First-principles data

Calculations on an intermediate of the gas-phase ligand exchange Co(acac)2 + BCl3 → Co(acac)Cl + BCl2OC(CH3)(CHC(CH3)(O)) (quartet, with both the old and the new bonds; acac: acetylacetonate) with ωB97X-D3(BJ) yield a distance between the Co and O atoms whose bond is broken in the reaction of 2.01 Å, a Co-O Mayer bond order (bond broken by the reaction) of 0.55, a distance between the B and Cl atoms whose bond is broken in the reaction of 1.92 Å, a B-Cl Mayer bond order (bond broken by the reaction) of 0.91, a cobalt–chlorine distance for the bond that the reaction forms of 2.40 Å and a Mayer bond order of the Co–Cl bond formed in the reaction of 0.47.